With r2SCAN+U, we obtain for Na2MnF5 in No. 14 a density of states effective mass for electrons of 17 mₑ, a conduction band effective density of states N_c at 300 K of 1.8e+21 per cm³, a ΔE to next CB (same spin) of 0.12 eV, a valence-band hole effective mass of 16 mₑ, a density-of-states mass m_d* for holes of 14 mₑ and a VB effective density of states at 300 K of 1.3e+21 per cm³.
Calculations on Rb2NaCmBr6 in Fm-3m with r2SCAN+rVV10 yield a Na–Br nearest-neighbor distance of 2.81 angstrom, a minimum Cm–Br interatomic distance of 2.82 angstrom and a Rb–Br nearest-neighbor distance of 3.98 angstrom.
Calculations on Nb6FeRu in I4/mmm with DFT (r2SCAN) yield a density of states at the Fermi level of 0.64 per eV per atom.
With r2SCAN+rVV10, we obtain for Sr6PdSb2 in No. 189 a 4d-projected local density of states at the Fermi level per eV per strontium atom of 0.37, a 4d-projected local density of states at the Fermi level per eV per palladium atom of 0.062, a 5s-projected local density of states at the Fermi level per eV per antimony atom of 0.008 and a 5p-projected local density of states at the Fermi level per eV per antimony atom of 0.11.
Calculations on CaY2Au4Zn in R-3m with DFT (r2SCAN) yield an absorptive part of the interband relative permittivity at 3 eV of 7.1 and an absorptive part of the interband relative permittivity at 5 eV of 5.6.
Calculations on Rb3CdNp2O9 in No. 156 with r2SCAN+U yield an average Bader volume of Rb of 22.1 Å³, an average Bader volume of Cd of 14.6 Å³, an average Bader volume of Np of 13.6 Å³ and an average Bader volume of O of 14.3 Å³.
Calculations on HfNbZn in No. 38 with DFT (r2SCAN) yield a Re ε_r at 633 nm wavelength of 1.7 and an imaginary part of the dielectric constant at a wavelength of 633 nm of 22.
With DFT (r2SCAN), we obtain for Zr3Fe8Co in No. 160 a free-carrier plasma frequency of 2.53 eV, a Fermi-surface rms average of v_F of 2.13 ×10⁵ m/s, a ρ_0λ product of 19.2 ×10⁻¹⁶ Ω m², a smallest principal plasma frequency of 2.17 eV, a maximum plasma frequency of 2.69 eV and a ρ_0λ along the best axis of 17.8 ×10⁻¹⁶ Ω m².